DFT results

Q: What does r2SCAN+rVV10 give for the reaction Mo(NMe2)4 → C8H23MoN4* + H* (by C-H scission; Mo(NMe2)4 = tetrakis(dimethylamido)molybdenum) at a full inhibitor layer of acetylacetone (enol) (bound by Hacac → C5H7O2* + ½ H2; 3.3 per nm²) on bare Mo(110) (1.54 nm² cell) (remark: an unconfirmed saddle)?
A: The Bader charge of the reacting C atom at the transition state is 0.44 e and the Bader charge of the reacting H atom at the transition state is -0.28 e.

Q: What does r²SCAN give for the pair of off-center substitutional O atoms on Ni sites in NiAl (Pm-3m, no. 221) (CsCl prototype, 108 atoms in the defect-free supercell) (remark: not checked against measurements; may include binding to the vacancy beside O; the two sharing one site, which wasn't tried, may be lower; the interaction reaches far, so further shells and periodic images may matter)?
A: The binding energy (of the most stable configuration found, positive if they attract) is 1.344 eV.

Q: What does RPBE on r2SCAN geometries give for Al on Ru's site at the antiphase boundary on (110) in RuAl (Pm-3m) (with a shift of 1/2[1-11], after sliding sideways from the ideal structure) (remark: not checked against measurements; the reference site may not be converged)?
A: The segregation energy (on the site nearest the fault plane, negative if bound) is 0.015 eV and the segregation energy (on the lowest site near the fault, negative if bound) is -0.018 eV.

Q: What does ωB97X-D3(BJ) give for gaseous TiF(OH) (name: fluoro(hydroxo)titanium)?
A: The zero-point energy is 0.392 eV.